{"formula": "Sc4Pt2Ag", "sg": "R-3m", "case": "(0001) surface, 14.8 Å film", "xc": "EV93", "vacuum work function [eV]": 2.33}
{"formula": "hexagonal CoIn₈(10-10)", "sg": "P-62m, no. 189", "case": "13.5 Å film", "xc": "LDA", "density of states within about 0.2 eV of the Fermi energy [states/eV per atom]": 0.583}
{"formula": "tetragonal PtCu₂(001)", "sg": "I4₁/amd, no. 141", "case": "11.1 Å film", "xc": "r²SCAN", "vacuum work function [eV]": 5.26}
{"formula": "tetragonal ScTiO", "sg": "P4/nmm, no. 129", "case": "W_{Ti} center, 1 in 8", "xc": "revTPSS", "density of states within about 0.4 eV of the Fermi energy [states/eV per atom]": 0.756}
{"formula": "tetragonal YCu₂Ga₂", "sg": "I4/mmm, no. 139", "case": "neutral V_{Y} center, 25-atom cell", "xc": "LDA", "density of states within about 0.4 eV of the Fermi energy [states/eV per atom]": 0.494}
{"formula": "Ti12C3ON2", "sg": "Cmm2", "xc": "MACE-MPA-0 (machine-learned potential)", "remark": "doubtful: the cell and its end members may not have kept one structure", "ΔE_mix vs. P42/mnm Ti₆C₂N and P42/mnm Ti₆O₂N [meV atom⁻¹]": -7.257}
{"formula": "Sr3Au2Ga4", "sg": "C2/m", "case": "(110) surface, 8.3 Å film", "xc": "HSE06", "calculated bandgap [eV]": 0.00}
{"formula": "tetragonal V₂MoO₆(001)", "sg": "P4₂/mnm, no. 136", "case": "4.1 Å film", "xc": "HSEsol", "vacuum work function [eV]": 4.26}
{"formula": "orthorhombic CaCuIn₂(010)", "sg": "Cmcm, no. 63", "case": "10.6 Å film", "xc": "PBEsol", "nearest-neighbor distance averaged over all atoms [Å]": 2.771, "slab thickness between the outermost nuclei [Å]": 8.869, "shortest interatomic distance d_min [Å]": 2.686}
{"formula": "orthorhombic MgInBr₃", "sg": "Pnma, no. 62", "xc": "r2SCAN+rVV10", "calculated bandgap [eV]": 2.39}
{"formula": "zircon lutetium orthovanadate", "case": "In_{V} center, 1 in 6", "xc": "r2SCAN+D3(BJ)-ATM", "total spin magnetic moment of the cell [μ_B]": 2, "maximum local spin moment [μ_B]": 0.383}
{"formula": "hexagonal triiron silicide(0001)", "sg": "P6₃/mmc, no. 194", "case": "4.1 Å film", "xc": "v2-sregTM", "net spin moment [μ_B/atom]": 1.61}
{"formula": "rhombohedral Ti₄Pt₄GeSi₃", "sg": "R3m, no. 160", "case": "neutral V_{Ti} center (site 4 of 4), 36-atom cell, from the pure elements", "xc": "HSE06", "remark": "doubtful: it includes the strain energy of another functional's geometry", "formation enthalpy [eV]": 5.26}
{"formula": "monoclinic Ag₂Al₂SO₃", "sg": "C2, no. 5", "xc": "MACE-MPA-0 (machine-learned potential)", "Debye temperature from elastic constants [K]": 308.9}
{"formula": "monoclinic Fe₃Pt₄Ni₂(100)", "sg": "C2/m, no. 12", "case": "15.7 Å film", "xc": "HSE06", "remark": "doubtful: it includes the strain energy of another functional's geometry", "surface energy γ [J/m2]": 1.91}
{"formula": "orthorhombic Rb₂Pt₃S₄", "sg": "Fmmm, no. 69", "case": "neutral Hᵢ center, 36-atom cell, from the pure elements", "xc": "OFR2", "remark": "doubtful: it includes the strain energy of another functional's geometry", "formation enthalpy [eV]": 1.41}